DFT results

* PdFe2Co in P-6m2: PET-OMat-S (machine-learned potential) wavenumber of the lowest-lying optical phonon at the Brillouin zone centre (negative if imaginary) 55.89 cm⁻¹
* ScF3 in Fm-3m: DFT (LDA) wavenumber of the lowest-lying optical phonon at the Brillouin zone centre (negative if imaginary) -194.2 cm⁻¹
* InGaS2 in P63mc: PBE+D3 wavenumber of the lowest-lying optical phonon at the Brillouin zone centre (negative if imaginary) -57.95 cm⁻¹
* Ge5SiN8 in R-3m: PET-OMat-S+D3(BJ) (machine-learned potential) wavenumber of the lowest-lying optical phonon at the Brillouin zone centre (negative if imaginary) 150.6 cm⁻¹
* Pb2YNbO6 in Fm-3m, on the lattice of Ba2YNbO6: DFT (PBEsol) (remark: doubtful) wavenumber of the lowest-lying optical phonon at the Brillouin zone centre (negative if imaginary) -183.4 cm⁻¹
* Rb3Ag3Bi2 in P-6m2: PET-OMAD-S (machine-learned potential) wavenumber of the lowest-lying optical phonon at the Brillouin zone centre (negative if imaginary) -63.94 cm⁻¹
* rhombohedral Cu$_{3}$TeS$_{3}$Cl in No. 160, under biaxial strain of +1% in the (0001) plane: DFT (PBEsol) wavenumber of the lowest-lying optical phonon at the Brillouin zone centre (negative if imaginary) 55.35 cm⁻¹
* hexagonal BaAgBi in No. 194: DFT (PBEsol) wavenumber of the lowest-lying optical phonon at the Brillouin zone centre (negative if imaginary) 32.20 cm⁻¹
* SnGeSe2 in Pmc21, -1.5% uniaxial strain along [100]: rVV10 wavenumber of the lowest-lying optical phonon at the Brillouin zone centre (negative if imaginary) 27.00 cm⁻¹
* trigonal CdHg$_{3}$Zn$_{2}$Se$_{6}$ in No. 156: SevenNet-l3i5 (machine-learned potential) wavenumber of the lowest-lying optical phonon at the Brillouin zone centre (negative if imaginary) 17.43 cm⁻¹
* trigonal ordered MoS$_{1.75}$Se$_{0.25}$ in No. 156: GFN1-xTB (tight binding) (remark: doubtful: it relaxed to a cell whose proportions differ from the given one's by over 8%) wavenumber of the lowest-lying optical phonon at the Brillouin zone centre (negative if imaginary) 14.88 cm⁻¹
* trigonal Cd$_{6}$S$_{5}$Te in No. 156: PET-OMat-S (machine-learned potential) wavenumber of the lowest-lying optical phonon at the Brillouin zone centre (negative if imaginary) 22.19 cm⁻¹
* tetragonal Bi$_{2}$O$_{2}$Se in No. 139: PET-OMat-S (machine-learned potential) wavenumber of the lowest-lying optical phonon at the Brillouin zone centre (negative if imaginary) 28.21 cm⁻¹
* trigonal ordered CdSe$_{0.5}$Te$_{0.5}$ in No. 156, +3% biaxial strain parallel to (0001), zero out-of-plane strain: DFT (PBE) wavenumber of the lowest-lying optical phonon at the Brillouin zone centre (negative if imaginary) 33.60 cm⁻¹
* trigonal ordered Mg$_{0.5}$Zn$_{0.5}$O in No. 156, uniaxial strain ε = -1% along [0001]: SevenNet-l3i5 (machine-learned potential) wavenumber of the lowest-lying optical phonon at the Brillouin zone centre (negative if imaginary) 130.9 cm⁻¹
* LaHg2 in P6/mmm: DFT (PBEsol) (remark: doubtful) wavenumber of the lowest-lying optical phonon at the Brillouin zone centre (negative if imaginary) 46.85 cm⁻¹